{"formula": "MgCu47Sn16", "sg": "Cm", "xc": "r²SCAN", "atomic volume [Å3/atom]": 14.2}
{"formula": "IrCaSr₂O₆", "sg": "P2₁/c, monoclinic", "xc": "r²SCAN", "atomic volume [Å3/atom]": 13.8}